formula; symmetry; method; result
Ti3Dy2Si4; P41212, No. 92; r2SCAN; "average volume of dysprosium atoms by Bader partitioning 16.3 Å³; average volume of titanium atoms by Bader partitioning 11.6 Å³; average volume of silicon atoms by Bader partitioning 23.2 Å³"
NpLiCsSe3; Cmcm, No. 63; r²SCAN+rVV10; "average volume of cesium atoms by Bader partitioning 37.7 Å³; average volume of lithium atoms by Bader partitioning 3.5 Å³; average volume of neptunium atoms by Bader partitioning 20.5 Å³; average volume of selenium atoms by Bader partitioning 38.7 Å³"
Yb(IO3)3·2H2O; P-1, No. 2; r²SCAN+rVV10; "average volume of ytterbium atoms by Bader partitioning 11.8 Å³; average volume of hydrogen atoms by Bader partitioning 1.9 Å³; average volume of iodine atoms by Bader partitioning 15.8 Å³; average volume of oxygen atoms by Bader partitioning 14.8 Å³"
U2BaCs2O7; I4/mmm, No. 139; r²SCAN+U; "average volume of cesium atoms by Bader partitioning 34.6 Å³; average volume of barium atoms by Bader partitioning 23.4 Å³; average volume of uranium atoms by Bader partitioning 15.3 Å³; average volume of oxygen atoms by Bader partitioning 15.4 Å³"
La4Rh; I41/amd; r2SCAN; "average volume of lanthanum atoms by Bader partitioning 35.8 Å³; average volume of rhodium atoms by Bader partitioning 31.5 Å³"
HfYGe; I4/mmm, No. 139; r2SCAN; "average volume of yttrium atoms by Bader partitioning 17.8 Å³; average volume of hafnium atoms by Bader partitioning 19.1 Å³; average volume of germanium atoms by Bader partitioning 31.5 Å³"
ZnPd4; Fdd2, No. 43; r2SCAN; "average volume of palladium atoms by Bader partitioning 15.7 Å³; average volume of zinc atoms by Bader partitioning 11.3 Å³"
Ca2Mg2Zn; R-3m; r2SCAN; "average volume of calcium atoms by Bader partitioning 17.5 Å³; average volume of magnesium atoms by Bader partitioning 28.8 Å³; average volume of zinc atoms by Bader partitioning 42.0 Å³"